We ran r2SCANh on Li$_4$BrCl$_3$ (space group #121) and found that its V/N is 21.5 Å³ per atom.
We ran DD-r2SCANH with spin-orbit coupling on zinc metaphosphate (ZnP$_2$O$_6$) (space group #41) and found that its DD-r²SCANH direct–fundamental gap difference E$_g$,dir − E$_g$ is 0.00 eV.
When Y$_3$ThPSe$_5$ (space group #11) is calculated with r2SCAN+rVV10, the net magnetic moment μ is 0.00 μB/atom.
We ran DFT-PBEsol on CrRhTe (space group #216) and found that its computed band gap is 0.00 eV.
We ran DFT-r2SCAN on Yb$_2$SiO$_4$ (space group #12) and found that its density is 8.34 g/cm^3 and its cohesive energy (E$_{coh}$) is 6.07 eV per atom.
When CaBiMn2O6 (space group P21/m) is calculated with DFT-r2SCAN, the density is 6.81 g/cm^3, the signed distance to the hull of all other phases (positive above) is 10 meV atom⁻¹, the cohesive energy (E$_{coh}$) is 4.95 eV per atom and the N(E$_F$) is 0.15 per eV per atom.
We ran DFT-r2SCAN on AgMgO$_2$ (space group #131) and found that its transport spin polarization for the optimal current direction is 0.0 %, its maximum altermagnetic spin splitting is 0.00 eV, its mean altermagnetic band splitting is 0.000 eV and its energy of the lowest non-altermagnetic order relative to the lowest altermagnetic order is -17.0 meV per magnetic atom.
When Cs$_2$MoF$_6$ (space group #164) is calculated with DFT-PBE, the density is 4.28 g/cm^3, the signed distance to the hull of all other phases (positive above) is -43 meV atom⁻¹ and the cohesive energy (E$_{coh}$) is 4.35 eV per atom.
When ReOs$_3$B (space group #164) is calculated with DFT-r2SCAN, the shear modulus of elasticity is 271 GPa and the tensile modulus is 665 GPa.
When Lu$_2$TlPb$_2$ (space group #139) (spin polarization neglected) is calculated with DFT-r2SCAN, the V/N is 27.7 Å³ per atom.
When Cs$_2$FeGaS$_4$ (space group #12) is calculated with DFT-r2SCAN, the V/N is 30.9 Å³ per atom.
In experiments on EuGa2Se4 (orthorhombic, Fddd), the density is 5.48 g/cm³ (X-ray density). When EuGa$_2$Se$_4$ (space group #66) is calculated with DFT-r2SCAN, the density is 5.43 g/cm^3, the signed distance to the hull of all other phases (positive above) is -35 meV atom⁻¹ and the cohesive energy (E$_{coh}$) is 3.77 eV per atom.
When Th$_2$SnN$_2$Br (space group #129) (spin polarization neglected) is calculated with DFT-r2SCAN, the V/N is 22.7 Å³ per atom.
We ran DFT-r2SCAN on ScAgSn (space group #216) (spin polarization neglected) and found that its shear modulus of elasticity is 41 GPa and its tensile modulus is 105 GPa.
We ran HSE06+D3 on Hg$_3$(AsO$_4$)I (space group #11) and found that its computed band gap is 2.64 eV.
When Cu$_2$HgS$_2$ (space group #12) is calculated with r2SCAN+rVV10, the net magnetic moment μ is 0.00 μB/atom.
When BaCd (space group Pm-3m) is calculated with DFT-r2SCAN, the net magnetic moment μ is 0.00 μB/atom.
We ran r2SCAN+U on BaNi$_2$F$_6$ (space group #162) and found that its V/N is 15.2 Å³ per atom.
When Ba$_2$FeSbO$_6$ (space group #225) is calculated with r2SCAN+U, the highest magnetic moment on any atom is 4.02 μB, the J$_s$ is 0.00 T and the ferromagnetic stabilization energy relative to the lowest competing magnetic order is -48.6 meV per magnetic atom.
We ran r2SCAN+D4 on mercuric oxide (HgO) (space group #73) and found that its computed minimum vertical gap between the valence and conduction bands is 1.70 eV.
When Yb$_3$SnN (space group #221) is calculated with DFT-r2SCAN, the density is 9.93 g/cm^3, the signed distance to the hull of all other phases (positive above) is -89 meV atom⁻¹, the cohesive energy (E$_{coh}$) is 4.03 eV per atom and the N(E$_F$) is 2.63 per eV per atom.
When AgAlS2 (I-42d) is measured, the density is 3.94 g/cm³ (chalcopyrite). We ran DFT-r2SCAN on chalcopyrite AgAlS2 (space group I-42d) and found that its density is 3.89 g/cm^3, its signed distance to the hull of all other phases (positive above) is -83 meV atom⁻¹ and its cohesive energy (E$_{coh}$) is 4.01 eV per atom.
When SrPt3Cu2 (space group Cmmm) is calculated with DFT-r2SCAN, the V/N is 17.4 Å³ per atom.
When Sr7Co2O10 (space group Imm2) is calculated with DFT-r2SCAN, the density is 5.29 g/cm^3, the signed distance to the hull of all other phases (positive above) is 33 meV atom⁻¹, the cohesive energy (E$_{coh}$) is 5.20 eV per atom and the N(E$_F$) is 0.17 per eV per atom.